DFT results

PBE+D3 run on MgTe (Fm-3m), at 3 GPa finished: relative enthalpy (H − H_wurtzite) = -117.5 meV per atom
PW91 run on cubic cadmium(II) sulfide (No. 216), pressure: 3 GPa (remark: doubtful: it includes the strain energy of another functional's geometry) finished: relative enthalpy (H − H_wurtzite) = 1.94 meV per atom
r²SCAN+SOC run on B1 aluminum antimonide, pressure: 0.5 GPa (remark: doubtful: it includes the strain energy of another functional's geometry) finished: relative enthalpy (H − H_wurtzite) = 270.5 meV per atom
PET-OMat-S (machine-learned potential) run on zinc blende Si0.5Ge0.5 (No. 216), pressure: 2 GPa finished: relative enthalpy (H − H_wurtzite) = -6.56 meV per atom
GGA-PBEsol run on AlN (P-6m2), at 3 GPa (remark: doubtful: it includes the strain energy of another functional's geometry) finished: relative enthalpy (H − H_wurtzite) = 738.7 meV per atom
PET-OMat-S (machine-learned potential) run on indium(III) nitride (InN) (No. 187), pressure: 3 GPa finished: relative enthalpy (H − H_wurtzite) = 501.3 meV per atom